Simulation summary

crystal & space group & theory & result \\
\hline
AgAl(SeO4)2 & C2/m & DFT-r2SCAN & electron effective mass along b 0.39 m_0; electron effective mass at 16° from [101] 0.52 m_0; electron effective mass at 22° from [10−1] 0.54 m_0 \\
Au2SrBr8 & I422 & r2SCAN+rVV10 & in-plane (ab) electron effective mass 0.77 m_0; electron effective mass along c 0.36 m_0 \\
ReBaN3 & C2/c & DFT-r2SCAN & conduction-band effective mass at 5° from the c axis 1.6 m_0; electron effective mass along b 3.8 m_0; effective mass of conduction electrons along a direction inclined 5° to the reciprocal lattice vector a* 5.9 m_0 \\
RhScCa3O6 & R-3c & DFT-r2SCAN & in-plane (ab) electron effective mass 6.6 m_0; electron effective mass along c 4.6 m_0 \\
Pu4NpO10 & I4/m & DFT-r2SCAN & in-plane (ab) electron effective mass 5.3 m_0; electron effective mass along c 32 m_0 \\
PbBa3Br8 & I4/mmm & r2SCAN+rVV10 & in-plane (ab) electron effective mass 0.65 m_0; electron effective mass along c 18 m_0 \\
SnY2S4 & C2/m & r2SCAN+rVV10 & me* (31° from c*) 0.42 m_0; electron effective mass along b 0.50 m_0; electron effective mass at 11° from [10−1] 1.4 m_0 \\
WLaO4Br & C2/m & DFT-r2SCAN & me* along a 1.5 m_0; electron effective mass along b 1.8 m_0; me* (⊥ ab) 2.3 m_0 \\
Al2GaScS6 & C2/c & DFT-r2SCAN & conduction-band effective mass at 6° from the c axis 0.41 m_0; electron effective mass along b 1.1 m_0; effective mass of conduction electrons along a direction inclined 6° to the reciprocal lattice vector a* 3.1 m_0 \\
C2HAg2ClN2S2 & P2_1/c & r2SCAN+rVV10 & electron effective mass along b 3.6 m_0; effective mass of electrons normal to the (100) plane 6.8 m_0 \\
Y2NdNa3S6 & C2/m & DFT-r2SCAN & me* along a 0.52 m_0; electron effective mass along b 0.52 m_0; me* (⊥ ab) 0.72 m_0 \\
Co4Y8Ba5O21 & I4/m & r2SCAN+U & in-plane (ab) electron effective mass 1.6 m_0; electron effective mass along c 1.8 m_0 \\
ZrLiCsCl6 & P-31c & r2SCAN+rVV10 & in-plane (ab) electron effective mass 23 m_0; electron effective mass along c 19 m_0 \\
Ce2CaI6 & C2/m & r2SCAN+rVV10 & electron effective mass along b 12 m_0 \\
NaMn(CN)3 & R-3 & DFT-r2SCAN & in-plane (ab) electron effective mass 1.4 m_0; electron effective mass along c 2.9 m_0 \\
C6H10ClN3 & C2/c & r2SCAN+rVV10 & electron effective mass along c 4.4 m_0; electron effective mass along b 13 m_0 \\